First-principles data

chalcopyrite-type NaPN2, holes
functional: r²SCAN + SOC
peak thermoelectric power factor per relaxation time at 300 K: 48 ×10¹⁰ W/(m K² s)
peak thermoelectric power factor per relaxation time at 600 K: 61 ×10¹⁰ W/(m K² s)
peak thermoelectric power factor per relaxation time at 900 K: 57 ×10¹⁰ W/(m K² s)

Sr2Ag(BO3)2 [C2/m]
functional: r²SCAN and HSE06
highest infrared-active longitudinal optical mode frequency: 1415 cm⁻¹

GaInAg2Se4 [#82]
functional: r²SCAN and r²SCAN+rVV10
highest infrared-active longitudinal optical mode frequency: 256 cm⁻¹

swedenborgite (Be4NaSbO7)
functional: r²SCAN
low-frequency dielectric constant: 9.8

Hg2MgTe3 [#36]
functional: r²SCAN and r²SCAN+rVV10
low-frequency dielectric constant: 14.3

K2Pb(OH)6 [R-3]
functional: r²SCAN
ω_max: 3522 cm⁻¹
highest longitudinal-optic mode frequency at the Brillouin zone centre: 3521 cm⁻¹
average phonon wavenumber: 835 cm⁻¹
Debye temperature from the mean phonon frequency: 1602 K
largest phonon band gap: 2307 cm⁻¹
vibrational zero-point energy: 155.3 meV per atom

AlCu2BSe4 [#82], holes
functional: HSE06 + SOC
thermopower S with 1e+18 carriers/cm³ at 900 K: 711 μV/K
thermopower S with 1e+19 carriers/cm³ at 900 K: 514 μV/K
thermopower S with 1e+20 carriers/cm³ at 900 K: 323 μV/K
thermopower S with 1e+21 carriers/cm³ at 900 K: 161 μV/K

Ba5P2O2 [#46]
functional: r²SCAN+rVV10
energy above the hull (EAH): 20 meV per atom
cohesive energy: 4.61 eV per atom
density ρ: 4.69 g/cm³

RhGaCuO4 [#91], temp. 300 K
functional: r²SCAN
lattice component of thermal conductivity (κl): 4.9 W m-1 K-1
isotope-pure lattice thermal conductivity (LTC): 4.9 W m-1 K-1
κph with boundary scattering for 100 nm grains: 3.0 W m-1 K-1
thermal diffusivity α (lattice only): 1.6 mm²/s
constant-volume heat capacity: 3.00 MJ/(m³ K)
heat-capacity-weighted relative anharmonic linewidth (% of phonon frequency): 2.7

Au2Se [P4/nmm]
functional: r²SCAN+rVV10
one-dimensional rms displacement of Au atoms at 0 K: 0.040 Å
one-dimensional rms displacement of Se atoms at 0 K: 0.044 Å

SnCaSr [#62]
functional: r²SCAN
orientation-averaged linear expansion coefficient α(300 K): 15.5 ×10⁻⁶ K⁻¹
average linear thermal expansion coefficient between 300 and 1000 K: 15.8 ×10⁻⁶ K⁻¹
mean linear CTE at 300 K (full QHA): 16.6 ×10⁻⁶ K⁻¹
Gruneisen constant at 300 K: 1.28
thermal pressure coefficient γV at 300 K: 1.5 MPa/K
zero-point volume expansion: 0.39 % of volume

ordered Mg0.5Zn0.5Te [#122], electrons as charge carriers
functional: HSE06 + SOC
thermopower S with 1e+18 carriers/cm³ at 300 K: -258 μV/K
thermopower S with 1e+19 carriers/cm³ at 300 K: -96 μV/K
thermopower S with 1e+20 carriers/cm³ at 300 K: -34 μV/K

Ti2Ba3O7 [#139], electrons as charge carriers
functional: r²SCAN + SOC
peak thermoelectric power factor per relaxation time at 300 K: 9.1 ×10¹⁰ W/(m K² s)
peak thermoelectric power factor per relaxation time at 600 K: 20 ×10¹⁰ W/(m K² s)
peak thermoelectric power factor per relaxation time at 900 K: 29 ×10¹⁰ W/(m K² s)

FeNi2BiO6 [#146]
functional: r²SCAN+U and HSE06
low-frequency dielectric constant: 14.7

TiPdF6 [#148]
functional: r²SCAN and HSE06
highest infrared-active longitudinal optical mode frequency: 720 cm⁻¹

CrSr2BaO5 [#140]
functional: HSE06
ε∞: 3.76
refr. index: 1.94
birefringence δ: 0.081
sub-bandgap reflectance: 0.102
electronic polarisability: 15.9 Å³ per formula unit

Sr2MnO4 [I4/mmm]
functional: r²SCAN+U and PBEsol+U
ε∞: 6.31
ionic part of the relative permittivity: 16.7
refr. index: 2.51
birefringence δ: 0.276
sub-bandgap reflectance: 0.185
electronic polarisability: 13.7 Å³ per formula unit

SrTeSe2 [Pm]
functional: r²SCAN+rVV10 and r²SCAN
elastic stiffness constant C44: 32.6 GPa
elastic stiffness constant C55: 8.3 GPa
elastic stiffness constant C66: 20.5 GPa
elastic stiffness constant C15: 0.4 GPa
elastic stiffness constant C25: 0.6 GPa
elastic stiffness constant C35: 1.4 GPa

orthorhombic NdCoO3 [Pnma], at 600 K
functional: r²SCAN+U
a-axis phonon thermal conductivity κph: 3.2 W m-1 K-1
κ_lat (b axis): 2.9 W m-1 K-1
LTC along the c-axis: 3.7 W m-1 K-1

BiAlNi2Hf2 [#122]
functional: r²SCAN
frequency of the strongest IR mode: 212 cm⁻¹
intensity of the strongest infrared line: 391 km/mol
total IR intensity: 1758 km/mol
highest infrared-active longitudinal optical mode frequency: 315 cm⁻¹

Ba3Zr2TiO9 [P-3m1]
functional: r²SCAN
one-dimensional rms displacement of Ba atoms at 298 K: 0.078 Å
one-dimensional rms displacement of Zr atoms at 298 K: 0.056 Å
one-dimensional rms displacement of Ti atoms at 298 K: 0.065 Å
one-dimensional rms displacement of O atoms at 298 K: 0.086 Å

MoSrBa2O6 [#12]
functional: r²SCAN
highest infrared-active longitudinal optical mode frequency: 701 cm⁻¹

Ta6Ni16Si7 [Fm-3m]
functional: r²SCAN
orientation-averaged linear expansion coefficient α(300 K): 8.2 ×10⁻⁶ K⁻¹
average linear thermal expansion coefficient between 300 and 1000 K: 8.9 ×10⁻⁶ K⁻¹
mean linear CTE at 300 K (full QHA): 8.6 ×10⁻⁶ K⁻¹
electronic contribution to the thermal expansion coefficient: 0.1 ×10⁻⁶ K⁻¹
Gruneisen constant at 300 K: 1.92
thermal pressure coefficient γV at 300 K: 6.0 MPa/K

TiInCoS3 [#11]
functional: r²SCAN+rVV10
heat of formation: -0.95 eV per atom